CrN(100)/TaBO4(100) junction by r2SCAN+rVV10 -> interface separation energy 1.29 J/m2, shortest nearest-neighbor distance across the interface 1.97 Å, interface dipole potential -1.26 eV
tetragonal zirconia-type HfO2(001) covered by CuPd(110) by r2SCAN+rVV10 -> interfacial separation 1.97 Å